Simulation summary

* aniline adsorbed on bare Si0.5Ge0.5(100), with buckled dimers (p(2×2)), undissociated, 0.82 molecules/nm²: ωB97M-V//r²SCAN+rVV10 (remark: the same calculation in r2SCAN+rVV10 missed its lab check; one random arrangement of the alloy) adsorption energy, defined as E(adsorbate/surface) − E(surface) − E(free adsorbate) -1.80 eV
* single Re atom on freestanding graphene containing a 21.8° tilt grain boundary composed of 5-7 rings: HSE06+rVV10 on r²SCAN+rVV10 geometries (remark: the same calculation in r2SCAN+rVV10 missed its lab check) energy at the global minimum site vs. adatom on the pristine sheet -0.52 eV, saddle-point energy for permeation through the sheet, relative to an adatom on the pristine sheet 2.99 eV
* (0001) slab in vacuum with 7 cation layers cleaved from bulk wurtzite ZnO (space group P6_3mc), unpassivated: r²SCAN+rVV10 (remark: not checked against measurements; unsure, as the film's gap is nearly or fully closed in r2SCAN+rVV10) vacuum level (VL) offset of the +P face with respect to the −P face -3.80 eV
* an adlayer of CHC on Ni/Si-terminated NiSi(010) (axes b < a < c), 1.16 nm² cell: rev-vdW-DF2 (remark: not checked against measurements) average formation energy per adsorbed species at 0.9 per square nanometre, relative to CH4 and H2 in the gas phase 2.82 eV